Computed values

With LDA, we obtain for Pca2₁ HfO2 with 3.12% Be on cation sites, compensated by vacancies on 1.56% of O sites (no applied stress, random alloy modelled by one Hf31BeO63 SQS, single-domain, axis convention: 1 the longest axis, 3 parallel to P on the fluorite-referenced branch) (remark: not checked against measurements) an elastic constant C44 of 90 GPa, an elastic constant C55 of 92 GPa and an elastic constant C66 of 131 GPa. Calculations on Pca2₁ HfO2 with 6.25% Y on cation sites, compensated by vacancies on 1.56% of O sites ((001) layer strained biaxially by +2%, random alloy modelled by a single Hf30Y2O63 SQS, no domain walls, long axis as 1 and polarization direction as 3, fluorite taken as the nonpolar reference) with LDA (remark: not checked against measurements) yield an elastic constant C44 of 86 GPa, an elastic constant C55 of 76 GPa and an elastic constant C66 of 110 GPa. With LDA, we obtain for Ti-doped polar orthorhombic Hf0.5Zr0.5O2 (Pca2₁) with Ti on 6.25% of cation sites ((111) layer strained biaxially by -2%, random alloy modelled by a single Hf15Zr15Ti2O64 SQS, no domain walls, long axis as 1 and polarization direction as 3, fluorite taken as the nonpolar reference) (remark: not checked against measurements) an elastic constant C44 of 92 GPa, an elastic constant C55 of 104 GPa and an elastic constant C66 of 145 GPa. With LDA, we obtain for polar orthorhombic (Pca21) Hf0.5Zr0.5O2 with Ce on 12.5% of the cation sites (stress-free, one quasi-random Hf14Zr14Ce4O64 cell, single domain, axis 1 the long one and 3 along the polarization as counted from fluorite) (remark: not checked against measurements) an elastic constant C44 of 84 GPa, an elastic constant C55 of 85 GPa and an elastic constant C66 of 120 GPa. With LDA, we obtain for Ce-doped polar orthorhombic HfO2 (Pca2₁) with Ce on 3.12% of cation sites (no applied stress, random alloy modelled by one Hf31CeO64 SQS, single-domain, axis convention: 1 the longest axis, 3 parallel to P on the fluorite-referenced branch) (remark: not checked against measurements) an elastic constant C44 of 95 GPa, an elastic constant C55 of 99 GPa and an elastic constant C66 of 140 GPa. Calculations on polar orthorhombic (Pca21) Hf0.5Zr0.5O2 with Sb on 18.8% of the cation sites and compensating vacancies on 4.69% of the O sites (stress-free, one quasi-random Hf13Zr13Sb6O61 cell, single domain, axis 1 the long one and 3 along the polarization as counted from fluorite) with HSE06 (remark: not checked against measurements) yield an elastic constant C44 of 77 GPa, an elastic constant C55 of 36 GPa and an elastic constant C66 of 90 GPa. With PBEsol, we obtain for Pca2₁ Hf0.5Zr0.5O2 with 6.25% Y on cation sites, compensated by vacancies on 1.56% of O sites (no applied stress, random alloy modelled by one Hf15Zr15Y2O63 SQS, single-domain, axis convention: 1 the longest axis, 3 parallel to P on the fluorite-referenced branch) (remark: not checked against measurements) an elastic constant C44 of 81 GPa, an elastic constant C55 of 77 GPa and an elastic constant C66 of 112 GPa. Calculations on Pca2₁ ZrO2 with 6.25% Y on cation sites, compensated by vacancies on 1.56% of O sites ((001) layer strained biaxially by -3%, random alloy modelled by a single Zr30Y2O63 SQS, no domain walls, long axis as 1 and polarization direction as 3, fluorite taken as the nonpolar reference) with r²SCAN (remark: not checked against measurements) yield an elastic constant C44 of 85 GPa, an elastic constant C55 of 87 GPa and an elastic constant C66 of 132 GPa. Calculations on substoichiometric polar Pca2_1 HfO2 with uncompensated oxygen vacancies occupying 1.56% of the O sublattice ((001) film, biaxial misfit strain 0%, Hf32O63 computational cell, one domain, axis 1 longest, P defined relative to fluorite and pointing along axis 3) with PBEsol (remark: not checked against measurements) yield an elastic constant C44 of 91 GPa, an elastic constant C55 of 93 GPa and an elastic constant C66 of 134 GPa. With r²SCAN, we obtain for La,Ce-codoped polar orthorhombic (Pca2_1) HfO2 with La on 6.25% and Ce on 3.12% of the cation sites and compensating vacancies on 1.56% of the O sites (no applied stress, random alloy modelled by one Hf29La2CeO63 SQS, single-domain, axis convention: 1 the longest axis, 3 parallel to P on the fluorite-referenced branch) (remark: not checked against measurements) an elastic constant C44 of 88 GPa, an elastic constant C55 of 74 GPa and an elastic constant C66 of 112 GPa. Calculations on Pca2₁ HfO2 with 6.25% La on cation sites, compensated by vacancies on 1.56% of O sites (no applied stress, random alloy modelled by one Hf30La2O63 SQS, single-domain, axis convention: 1 the longest axis, 3 parallel to P on the fluorite-referenced branch) with HSE06 (remark: not checked against measurements) yield an elastic constant C44 of 92 GPa, an elastic constant C55 of 76 GPa and an elastic constant C66 of 114 GPa. Calculations on polar orthorhombic (Pca21) HfO2 with Al on 12.5% of the cation sites and compensating vacancies on 3.12% of the O sites (stress-free, one quasi-random Hf28Al4O62 cell, single domain, axis 1 the long one and 3 along the polarization as counted from fluorite) with PBEsol (remark: not checked against measurements; a more distorted form of the stress-free polar phase is lower) yield an elastic constant C44 of 78 GPa, an elastic constant C55 of 44 GPa and an elastic constant C66 of 95 GPa.